Calculated properties

- TiSi (space group Pnma), Si-site P: GGA-PBEsol (remark: not checked against measurements) formation energy relative to that of P's most stable site (extreme Ti-rich limit, where a native defect costs no energy) 0.00 eV, formation energy relative to that of P's most stable site (extreme Si-rich limit, where a native defect costs no energy) 0.00 eV, formation energy relative to that of P's most stable site (chemical potentials midway between their two extremes) 0.00 eV